Crystal & Space group & System & Method & Work function [eV] \\
\hline
TaTiO4 & Cmmm & (010) surface, 6.8 Å film & DFT-PBE & 3.95 \\